| formula | case | functional | remark | result |
|---|---|---|---|---|
| amorphous In-Ga-Zn-O (In:Ga:Zn = 2:2:1) | O atom (bonded to 2 In and 1 Ga; 3.25 Å from the defect) at interstitial H (charge +1; as a hydroxyl; nearest metals Ga at 2.3 Å, Ga at 2.4 Å, Ga at 2.6 Å, Zn at 2.7 Å and In at 2.7 Å) | HSE06 on r2SCAN geometries | such values missed their lab check; a learned potential made the glass | NQCC C_Q for ¹⁷O 4.52 MHz |
| amorphous In-Ga-Zn-O (In:Ga:Zn = 2:3:1) | O atom (bonded to 1 In and 2 Ga at 1.85 to 2.14 Å) (the lower in coupling of 2 such), non-defective cell, melt-quench realization 2 | r2SCAN | such values missed their lab check; a learned potential made the glass | NQCC C_Q for ¹⁷O 3.46 MHz; quadrupolar asymmetry parameter η<sub>Q</sub> 0.74 |
| a-InGaZnO<sub>4</sub> model prepared by cooling at 270 K/ps | O atom (bonded to 2 In and 1 Ga at 1.97 to 2.16 Å), non-defective cell, melt-quench realization 5 | LAK on r2SCAN geometries | such values missed their lab check; a learned potential made the glass | NQCC C_Q for ¹⁷O 3.06 MHz |
| amorphous In-Ga-Zn-O (In:Ga:Zn = 4:2:3) | O atom (bonded to 1 Ga and 3 Zn at 1.82 to 2.46 Å), non-defective cell, melt-quench realization 5 | r2SCAN | such values missed their lab check; a learned potential made the glass | NQCC C_Q for ¹⁷O -3.89 MHz; quadrupolar asymmetry parameter η<sub>Q</sub> 0.58 |
| amorphous Ga2O3 | O atom (bonded to 3 Ga; 3.50 Å from the defect) at interstitial H (charge -1; as a hydroxyl; nearest metals Ga at 2.4 Å, Ga at 2.6 Å, Ga at 2.7 Å, Ga at 2.8 Å and Ga at 2.9 Å) | LAK on r2SCAN geometries | such values missed their lab check; a learned potential made the glass; metals trap two of the electrons, and in HSE06 such forms are almost never as stable as charge +1; includes a lasting rearrangement of the glass | NQCC C_Q for ¹⁷O 5.08 MHz |
| a-InZnO (In:Zn = 1:5) | O atom (bonded to 1 In and 3 Zn; 3.14 Å from the defect) at an O vacancy (charge 0; the missing O was bonded to 4 Zn; nearest metals Zn at 1.5 Å, Zn at 1.8 Å, Zn at 2.0 Å, Zn at 2.4 Å and Zn at 3.2 Å) | r2SCAN | such values missed their lab check; a learned potential made the glass | NQCC C_Q for ¹⁷O 0.99 MHz; quadrupolar asymmetry parameter η<sub>Q</sub> 0.73 |
| amorphous In-Ga-Zn-O (In:Ga:Zn = 1:1:4) | O atom (bonded to 2 In and 1 Ga; 3.30 Å from the defect) at an O vacancy (charge 0; the missing O was bonded to 1 In, 1 Ga and 1 Zn; nearest metals In at 1.9 Å, Zn at 2.0 Å, Ga at 2.0 Å, Zn at 3.2 Å and Zn at 3.3 Å) | r2SCAN | such values missed their lab check; a learned potential made the glass; it may ionize in a larger cell | NQCC C_Q for ¹⁷O 3.94 MHz; quadrupolar asymmetry parameter η<sub>Q</sub> 0.36 |
| amorphous In-Ga oxide (In:Ga = 1:1) | O atom (neighbours In at 2.16 Å (which has 6 O), In at 2.16 Å (6 O), In at 2.22 Å (5 O), In at 2.32 Å (4 O); 3.7 Å from the defect) at an O vacancy (charge 0; the missing O was bonded to 4 In; nearest metals In at 1.7 Å, In at 2.1 Å, In at 2.5 Å, In at 2.6 Å and Ga at 3.8 Å) | LAK on r2SCAN geometries | such values missed their lab check; a learned potential made the glass; includes a lasting rearrangement of the glass | NQCC C_Q for ¹⁷O 1.50 MHz; quadrupolar asymmetry parameter η<sub>Q</sub> 0.61 |
| amorphous In-Ga-Zn-O (In:Ga:Zn = 1:4:1) | O atom (bonded to 3 Ga at 1.82 to 1.99 Å), non-defective cell, melt-quench realization 1 | HSE06 on r2SCAN geometries | such values missed their lab check; a learned potential made the glass | NQCC C_Q for ¹⁷O 4.32 MHz |
| a-InGaO (In:Ga = 1:5) | O atom (bonded to 3 Ga; 2.55 Å from the defect) at interstitial H (charge -1; as a hydroxyl; nearest metals Ga at 2.3 Å, Ga at 2.4 Å, In at 2.6 Å, Ga at 2.8 Å and Ga at 3.0 Å) | HSE06 on r2SCAN geometries | such values missed their lab check; a learned potential made the glass; metals trap two of the electrons, and in HSE06 such forms are almost never as stable as charge +1 | NQCC C_Q for ¹⁷O 5.17 MHz |
| a-InZnO (In:Zn = 1:1) | O atom (bonded to 3 In and 1 Zn; 2.67 Å from the defect) at an O vacancy holding two H (charge +2; as one H on metal and a hydroxyl; the missing O was bonded to 3 In and 1 Zn; nearest metals Zn at 1.9 Å, In at 2.2 Å, In at 2.2 Å, In at 2.7 Å and Zn at 3.3 Å) | HSE06 on r2SCAN geometries | such values missed their lab check; a learned potential made the glass; the structure isn't a minimum in HSE06; the sign means little, as η is near 1 | NQCC C_Q for ¹⁷O 2.86 MHz |
| amorphous In-Ga-Zn-O (In:Ga:Zn = 5:1:6) | O atom (bonded to 3 In and 1 Zn; 2.61 Å from the defect) at an O vacancy holding one H (charge -1; as H on metal; the missing O was bonded to 2 In and 2 Zn; nearest metals In at 1.6 Å, In at 1.9 Å, In at 2.5 Å, Zn at 2.5 Å and Zn at 2.8 Å) | r2SCAN | such values missed their lab check; a learned potential made the glass; it may ionize in a larger cell; metals trap two of the electrons, and in HSE06 such forms are almost never as stable as charge +1; includes a lasting rearrangement of the glass | NQCC C_Q for ¹⁷O 2.79 MHz; quadrupolar asymmetry parameter η<sub>Q</sub> 0.41 |
| amorphous In-Ga-Zn-O (In:Ga:Zn = 1:1:2) | O atom (bonded to 1 In, 1 Ga and 1 Zn; 2.97 Å from the defect) at interstitial H (charge -1; as H on metal; nearest metals In at 1.8 Å, In at 1.9 Å, Zn at 2.2 Å, Zn at 2.9 Å and Zn at 3.2 Å) | LAK on r2SCAN geometries | such values missed their lab check; a learned potential made the glass; usually not the lowest form at this charge; includes a lasting rearrangement of the glass; the sign means little, as η is near 1 | NQCC C_Q for ¹⁷O 3.32 MHz |
| In<sub>2</sub>O<sub>3</sub> in the amorphous state | O atom (bonded to 4 In at 2.11 to 2.18 Å), non-defective cell, melt-quench realization 1 | LAK on r2SCAN geometries | such values missed their lab check; a learned potential made the glass | NQCC C_Q for ¹⁷O 2.73 MHz |
| amorphous In-Ga-Zn-O (In:Ga:Zn = 3:1:2) | O atom (of a hydroxyl; neighbours In at 2.20 Å (which has 6 O), In at 2.23 Å (6 O), In at 2.27 Å (5 O); H at 0.999 Å; 1.0 Å from the defect) at interstitial H (charge +1; as a hydroxyl; nearest metals In at 2.6 Å, In at 2.6 Å, In at 2.7 Å, Ga at 2.8 Å and Ga at 2.9 Å) | r2SCAN | such values missed their lab check; a learned potential made the glass | NQCC C_Q for ¹⁷O -4.28 MHz; quadrupolar asymmetry parameter η<sub>Q</sub> 0.63 |
| a-GaZnO (Ga:Zn = 2:1) | O atom (bonded to 3 Ga; 2.10 Å from the defect) at an O vacancy holding two H (charge +2; as one H on metal and a hydroxyl; the missing O was bonded to 3 Ga; nearest metals Ga at 1.6 Å, Ga at 2.0 Å, Ga at 2.7 Å, Ga at 3.4 Å and Ga at 3.4 Å) | r2SCAN | such values missed their lab check; a learned potential made the glass; includes a lasting rearrangement of the glass | NQCC C_Q for ¹⁷O 5.73 MHz; quadrupolar asymmetry parameter η<sub>Q</sub> 0.30 |
| a-GaZnO (Ga:Zn = 5:1) | O atom (bonded to 3 Ga at 1.84 to 1.93 Å) (the lower in coupling of 2 such), non-defective cell, melt-quench realization 2 | r2SCAN with semicore states | such values missed their lab check; a learned potential made the glass | NQCC C_Q for ¹⁷O 5.04 MHz |
| amorphous In-Ga-Zn-O (In:Ga:Zn = 1:3:2) | O atom (bonded to 1 In, 1 Ga and 1 Zn at 1.85 to 2.14 Å), non-defective cell, melt-quench realization 1 | HSE06 on r2SCAN geometries | such values missed their lab check; a learned potential made the glass | NQCC C_Q for ¹⁷O 4.93 MHz |
| amorphous In-Ga-Zn-O (In:Ga:Zn = 1:3:6) | O atom (bonded to 3 Zn; 3.21 Å from the defect) at an O vacancy holding one H (charge +1; as H on metal; the missing O was bonded to 2 Ga and 2 Zn; nearest metals Ga at 1.9 Å, Zn at 2.1 Å, Zn at 2.5 Å, Ga at 3.0 Å and Zn at 3.1 Å) | HSE06 on r2SCAN geometries | such values missed their lab check; a learned potential made the glass | NQCC C_Q for ¹⁷O 4.94 MHz |
| amorphous In-Ga-Zn oxide (In:Ga:Zn = 1:2:1) | O atom (bonded to 1 In, 1 Ga and 2 Zn; 3.47 Å from the defect) at interstitial H (charge -1; as a hydroxyl; nearest metals Ga at 2.5 Å, Ga at 2.6 Å, Zn at 2.6 Å, In at 2.8 Å and Ga at 2.8 Å) | r2SCAN | such values missed their lab check; a learned potential made the glass; it may ionize in a larger cell; metals trap two of the electrons, and in HSE06 such forms are almost never as stable as charge +1 | NQCC C_Q for ¹⁷O 2.15 MHz; quadrupolar asymmetry parameter η<sub>Q</sub> 0.14 |
| amorphous In-Ga-Zn-O (In:Ga:Zn = 4:1:1) | O atom (bonded to 3 In and 1 Zn; 2.78 Å from the defect) at interstitial H (charge -1; as a hydroxyl; nearest metals Ga at 2.5 Å, Zn at 2.7 Å, In at 2.7 Å, Zn at 3.1 Å and In at 3.2 Å) | LAK on r2SCAN geometries | such values missed their lab check; a learned potential made the glass; it may ionize in a larger cell; metals trap two of the electrons, and in HSE06 such forms are almost never as stable as charge +1 | NQCC C_Q for ¹⁷O 3.63 MHz |
| a-InGaO (In:Ga = 3:1) | O atom (bonded to 2 In and 2 Ga; 3.82 Å from the defect) at an O vacancy (charge 0; the missing O was bonded to 3 In; nearest metals In at 1.8 Å, In at 2.2 Å, In at 2.3 Å, In at 2.8 Å and Ga at 3.8 Å) | r2SCAN | such values missed their lab check; a learned potential made the glass | NQCC C_Q for ¹⁷O 1.94 MHz; quadrupolar asymmetry parameter η<sub>Q</sub> 0.74 |
| a-InZnO (In:Zn = 1:2) | O atom (bonded to 1 In and 3 Zn at 1.94 to 2.12 Å) (the highest in coupling of 3 such), non-defective cell, melt-quench realization 1 | r2SCAN | such values missed their lab check; a learned potential made the glass | NQCC C_Q for ¹⁷O 1.72 MHz; quadrupolar asymmetry parameter η<sub>Q</sub> 0.20 |
| a-GaZnO (Ga:Zn = 1:5) | O atom (bonded to 1 Ga and 2 Zn; 2.78 Å from the defect) at interstitial H (charge -1; as H on metal; nearest metals Ga at 1.6 Å, Zn at 2.0 Å, Zn at 2.8 Å, Zn at 2.9 Å and Zn at 3.1 Å) | r2SCAN | such values missed their lab check; a learned potential made the glass; usually not the lowest form at this charge; includes a lasting rearrangement of the glass; the sign means little, as η is near 1 | NQCC C_Q for ¹⁷O -3.63 MHz; quadrupolar asymmetry parameter η<sub>Q</sub> 0.92 |
| a-InGaO (In:Ga = 2:1) | O atom (bonded to 2 In and 2 Ga; 3.40 Å from the defect) at an O vacancy (charge 0; the missing O was bonded to 3 In and 1 Ga; nearest metals In at 1.7 Å, In at 2.0 Å, Ga at 2.2 Å, In at 2.7 Å and Ga at 3.3 Å) | LAK on r2SCAN geometries | such values missed their lab check; a learned potential made the glass; includes a lasting rearrangement of the glass | NQCC C_Q for ¹⁷O -2.10 MHz |
| amorphous In-Zn oxide (In:Zn = 1:3) | O atom (bonded to 2 In and 2 Zn at 1.92 to 2.24 Å), defect-free, quenched sample 2 | r2SCAN with semicore states | such values missed their lab check; a learned potential made the glass | NQCC C_Q for ¹⁷O 1.90 MHz |
| amorphous In-Ga-Zn-O (In:Ga:Zn = 5:1:3) | O atom (bonded to 3 In at 2.03 to 2.11 Å), non-defective cell, melt-quench realization 4 | r2SCAN with semicore states | such values missed their lab check; a learned potential made the glass | NQCC C_Q for ¹⁷O 5.86 MHz |
| amorphous In-Ga-Zn-O (In:Ga:Zn = 3:2:1) | O atom (bonded to 2 Ga and 1 Zn; 2.88 Å from the defect) at an O vacancy holding one H (charge -1; as H on metal; the missing O was bonded to 3 In and 1 Ga; nearest metals Ga at 2.0 Å, In at 2.3 Å, In at 2.3 Å, In at 2.8 Å and Zn at 3.5 Å) | r2SCAN | such values missed their lab check; a learned potential made the glass; it may ionize in a larger cell; metals trap two of the electrons, and in HSE06 such forms are almost never as stable as charge +1; includes a lasting rearrangement of the glass; the sign means little, as η is near 1 | NQCC C_Q for ¹⁷O 3.52 MHz; quadrupolar asymmetry parameter η<sub>Q</sub> 0.90 |
| amorphous In-Ga-Zn oxide (In:Ga:Zn = 2:1:2) | O atom (bonded to 1 In and 2 Zn; to 1 In, 1 Ga and 2 Zn without the defect; 3.90 Å from the defect) at an O vacancy (charge +2; the missing O was bonded to 2 In and 1 Zn; nearest metals In at 2.1 Å, In at 2.4 Å, Zn at 2.7 Å, Ga at 3.1 Å and Zn at 3.4 Å) | LAK on r2SCAN geometries | such values missed their lab check; a learned potential made the glass | NQCC C_Q for ¹⁷O 2.96 MHz |
| amorphous In-Ga-Zn oxide (In:Ga:Zn = 3:1:1) | O atom (bonded to 2 In and 2 Zn; 3.07 Å from the defect) at an O vacancy holding one H (charge +1; as H on metal; the missing O was bonded to 2 In, 1 Ga and 1 Zn; nearest metals Ga at 1.9 Å, In at 2.4 Å, In at 2.5 Å, Zn at 2.6 Å and In at 3.4 Å) | HSE06 on r2SCAN geometries | such values missed their lab check; a learned potential made the glass | NQCC C_Q for ¹⁷O -2.68 MHz |
| a-GaZnO (Ga:Zn = 1:2) | O atom (bonded to 3 Ga; 3.67 Å from the defect) at interstitial H (charge -1; as a hydroxyl; nearest metals Ga at 2.3 Å, Ga at 2.5 Å, Ga at 2.6 Å, Zn at 3.1 Å and Zn at 3.1 Å) | HSE06 on r2SCAN geometries | such values missed their lab check; a learned potential made the glass; metals trap two of the electrons, and in HSE06 such forms are almost never as stable as charge +1 | NQCC C_Q for ¹⁷O 6.21 MHz |